alpha-trisilicon tetranitride, Br at the N position, substitutional on Wyckoff letter c (multiplicity 6), silicon coordination number 3, mean neighbour distance 1.73 Å; DFT-HSE06 (remark: the host's gap may be too narrow); (2+/0) transition level above the valence band: 2.98 eV; (2+/0) transition level below the conduction band: 3.15 eV
Co on Mo's site in free-standing monolayer 2H-MoTe2; r2SCAN+rVV10 (remark: such values missed their lab check); (0/-) acceptor level above the valence band: 0.89 eV; (0/-) acceptor level below the conduction band: 0.28 eV; position of the 0/-1 defect transition level relative to E_vac: -4.19 eV; (-/2-) double acceptor level above the valence band: 1.53 eV; (-/2-) double acceptor level below the conduction band: -0.36 eV; position of the -1/-2 defect transition level relative to E_vac: -3.54 eV